First-principles data

the gas-phase dissociative electron attachment e⁻ + Y(NH2)(OiPr)2 → Y(NH2)(OiPr)⁻ + OiPr by r²SCAN-D4//ωB97X-D3(BJ) (remark: not checked against measurements) → 0 K thermochemical threshold energy 4.06 eV
the gas-phase dissociative ionization e⁻ + Hf(OMe)4(py) → Hf(OMe)4⁺ + pyridine + 2 e⁻, py: pyridine by B2GP-PLYP-D3(BJ)//ωB97X-D3(BJ) (remark: not checked against measurements) → 0 K thermochemical threshold energy 9.89 eV
gas-phase electron-impact dissociative ionization GeCl3(NSi2H6) + e⁻ → Cl⁺ + GeCl2(NSi2H6) + 2e⁻ by CCSD(T)//ωB97X-D3(BJ) (remark: not checked against measurements) → 0 K thermochemical threshold energy 16.85 eV
gas-phase dissociative electron attachment e⁻ + GeCl3(hfac) → GeCl2(hfac)⁻ (rearranged) + Cl, hfac: hexafluoroacetylacetonato by B2GP-PLYP-D3(BJ)//ωB97X-D3(BJ) (remark: not checked against measurements) → 0 K thermochemical threshold energy -0.64 eV
dissociative electron attachment to gas-phase Cr(CO)5(OH2) producing Cr(CO)5⁻ and H2O by r²SCAN-D4//ωB97X-D3(BJ) (remark: not checked against measurements) → 0 K thermochemical threshold energy -1.59 eV
gas-phase ion-pair formation e⁻ + BMe2(Me-amd) → BMe2⁺ + Me-amd⁻ + e⁻, Me-amd: N,N'-dimethylacetamidinato by PBE0-D3(BJ)//ωB97X-D3(BJ) (remark: not checked against measurements) → 0 K thermochemical threshold energy 9.53 eV
gas-phase dissociative electron attachment e⁻ + Rh(iPr-amd)(C2H4) → Rh(C2H4) + iPr-amd⁻, iPr-amd: N,N'-diisopropylacetamidinato by r²SCAN-D4//ωB97X-D3(BJ) (remark: not checked against measurements) → 0 K thermochemical threshold energy 1.46 eV
the gas-phase ion-pair formation e⁻ + Te(NH2)(NEt2) → Te(NH2)⁻ + NEt2⁺ (rearranged) + e⁻ by B2GP-PLYP-D3(BJ)//ωB97X-D3(BJ) (remark: not checked against measurements) → 0 K thermochemical threshold energy 5.40 eV